Simulation summary

BLYP gives a zirconium atom occupying a gold lattice site (ZrAu) in A15 Nb$_3$Au (doped with 25% zirconium) a DOS within ~0.4 eV of E$_F$ of 1.168 states/eV per atom. HISS predicts that the (110) face of Cl2 Li1 O4 Sb3 (space group #38) (3.7-Å-thick slab) has an IP of 6.49 eV. DFT (r2SCAN) gives Al4Ga4SeSTe10 (space group P1) a computed bandgap energy of 0.55 eV. DFT (r2SCAN) predicts that chromium antimonide (Cr$_{31}$Sb) (space group #119) has a unit-cell parameter a of 9.055 Å and a lattice constant c of 9.144 Å.